- Cd$_{2}$Pb$_{3}$S$_{5}$ (space group No. 139), +0.75% biaxial strain in the (100) plane: DFT (LDA) direction-averaged hole mass m$_{h}$ (harmonic mean) 0.238 m₀
- La$_{2}$Mg$_{3}$O$_{6}$ (space group No. 160): AM05 direction-averaged hole mass m$_{h}$ (harmonic mean) 2.622 m₀
- B$_{6}$NP$_{5}$ (space group No. 25), -1.5% biaxial strain in the (001) plane: DFT (LDA) direction-averaged hole mass m$_{h}$ (harmonic mean) 0.292 m₀
- BiOF (space group No. 166): PBEsol+D3 direction-averaged hole mass m$_{h}$ (harmonic mean) 1.524 m₀
- C$_{20}$H$_{8}$N$_{2}$S$_{4}$ (space group No. 4), at 1.5 GPa: HSE12 (remark: doubtful) direction-averaged hole mass m$_{h}$ (harmonic mean) 5.802 m₀
- CsK3S2 (space group Fmmm): DFT (r2SCAN) (remark: doubtful) direction-averaged hole mass m$_{h}$ (harmonic mean) 3.309 m₀
- Ca3Sc2O6 (space group I4/mmm): mBJ direction-averaged hole mass m$_{h}$ (harmonic mean) 1.436 m₀
- AlCdAgTe$_{3}$ (space group No. 8), +1.6% biaxial strain in the (001) plane, other dimensions held: DFT (PBEsol) (remark: doubtful) direction-averaged hole mass m$_{h}$ (harmonic mean) 0.148 m₀
- TaAg$_{2}$LiSe$_{4}$ (space group No. 82), -1.5% uniaxial strain along [100]: GLLB-SC (remark: doubtful) direction-averaged hole mass m$_{h}$ (harmonic mean) 0.964 m₀
- C$_{6}$H$_{4}$ClNO$_{2}$ (space group No. 2): DFT (LDA) direction-averaged hole mass m$_{h}$ (harmonic mean) 2.257 m₀
- Pb$_{2}$SeTe, freestanding sheet: rMS-RPBEl (remark: doubtful) direction-averaged hole mass m$_{h}$ (harmonic mean) 0.134 m₀
- SnSi$_{4}$O$_{9}$ (space group No. 5), at 1.5 GPa: DFT (r2SCAN) (remark: doubtful) direction-averaged hole mass m$_{h}$ (harmonic mean) 2.833 m₀
- ZnHgMgTe$_{3}$ (space group No. 44): vdW-DF-C09 direction-averaged hole mass m$_{h}$ (harmonic mean) 0.195 m₀
- AlCrLu$_{2}$O$_{6}$ (space group No. 123): DFT (PBEsol) (remark: not the ground state) direction-averaged hole mass m$_{h}$ (harmonic mean) 1.369 m₀, VRH shear modulus G 112.9 GPa, isotropic Young's modulus in the Voigt–Reuss–Hill (VRH) scheme 288.4 GPa, elastic constant C$_{11}$ 365.1 GPa, elastic constant C$_{12}$ 181.2 GPa, elastic constant C$_{13}$ 101.1 GPa
- Au$_{2}$Cs$_{4}$AsP (space group No. 38): DFT (PBEsol) direction-averaged hole mass m$_{h}$ (harmonic mean) 0.757 m₀
- BiSrPO$_{6}$ (space group No. 149): revTPSS (remark: doubtful) direction-averaged hole mass m$_{h}$ (harmonic mean) 4.549 m₀